H2O* → OH* + H* on Mo(110) precovered with 10.7 O/nm², 1.12 nm² surface supercell
functional: rev-vdW-DF2
remark: this method missed its lab check on clean surfaces' barriers; the layer has a lower arrangement that the search missed; counts from the reactant's rearranged layer
transition-state energy relative to that on the clean surface, both referenced to the gas phase: 0.29 eV

the reaction Ru(EtCp)2* → Ru(cyclo[C(CHCH3)CHCHCHCH])(EtCp)* + H* on Ru(0001) precovered with 10.1 H per nm², 1.59 nm² cell
functional: RPBE//rev-vdW-DF2
remark: the search may have missed a lower arrangement of the layer
transition-state energy relative to that on the clean surface, both referenced to the gas phase: 0.37 eV

reaction Rh(acac)(cod)* → Rh(cyclo[CH2CH2CHCHCH2CHCHCH])(acac)* + H* on Rh(111) precovered with 5.1 H per nm², 1.57 nm² cell, acac: acetylacetonate, cod: 1,5-cyclooctadiene
functional: r²SCAN+rVV10//rev-vdW-DF2
remark: the same calculation in rev-vdW-DF2 missed its lab check on clean surfaces' barriers; the slab's lower magnetic state isn't used; it binds differently on the clean surface
transition-state energy relative to that on the clean surface, both referenced to the gas phase: 0.22 eV

reaction Al(C2H5)3* → Al(C2H5)2* + C2H5* on Al-terminated θ-CuAl2(001) precovered with 2.2 dmap per nm², 1.83 nm² cell, dmap: 1-dimethylamino-2-propoxide
functional: r²SCAN+rVV10//rev-vdW-DF2
remark: the same calculation in rev-vdW-DF2 missed its lab check on clean surfaces' barriers; the layer rearranges into a higher form than its reference, and a lower one may exist; it binds differently on the clean surface; the clean surface's cell may differ in width
transition-state energy relative to that on the clean surface, both referenced to the gas phase: 1.41 eV

SiH(CH3)3* → Si(CH3)3* + H* on Ir(111) precovered with 11.6 F/nm², 1.03 nm² surface supercell
functional: RPBE//rev-vdW-DF2
remark: the clean surface's value is doubtful; it binds differently on the clean surface
transition-state energy relative to that on the clean surface, both referenced to the gas phase: -0.42 eV

the reaction H2O* + O* → 2 OH* on Si-terminated tetragonal MoSi2(112) precovered with 14.5 O per nm², 1.24 nm² cell
functional: optB88-vdW//rev-vdW-DF2
remark: the same calculation in rev-vdW-DF2 missed its lab check on clean surfaces' barriers; the layer has a lower arrangement that the search missed; the surface itself rearranges; the layer rearranges into a lower form than its reference; may include a further rebuilding of the surface
transition-state energy relative to that on the clean surface, both referenced to the gas phase: -0.42 eV